First-principles data

Calculations on the reaction Hf* + F* + HCOOH(g) → Hf(HCOO)* + HF(g) at a top Hf atom (originally bonded to 6 F; already out on the surface, 6.3 Å from its lattice site) on fluorinated (-111) facet of m-HfO2 carrying 18.3 F per square nanometre (for a reconstructed variant of the surface, lateral cell area 1.31 nm²) with HSE06-D3(BJ)//r2SCAN+rVV10 (remark: not checked against measurements; includes a rearrangement of the surface; the surface has many rebuilt forms, and lower ones may exist; the surface is metastable, as it has a lower form) yield a reaction energy of the ligand's uptake of -0.23 eV.